DFT results

Task: estimate the r2SCAN+rVV10 result for triclinic C₂₄H₄₄Cu₂O₁₀ (P1̄).
Answer: bulk over shear modulus 1.73, longitudinal sound speed 3.25 km/s, transverse sound speed 1.86 km/s, mean sound speed 2.06 km/s, Debye temperature 295 K and minimum lattice thermal conductivity 0.89 W/(m K)

Q: What does r²SCAN give for ZrTi3Mn2 (P4/mmm)?
A: The Curie temperature is 452 K, the mean field temperature is 604 K, the Curie Weiss temperature is 604 K and the magnon bandwidth is 373 meV.

Q: What does r²SCAN give for YCu4P3 (P4/mmm)?
A: The wavelength (dip in reflectance) is 610 nm and the reflectance (dip in reflectance) is 45 %.

Q: What does r2SCAN+U give for K3Mo(PO4)2 (P-3m1)?
A: The largest spin moment within a sphere is 1.77 μB.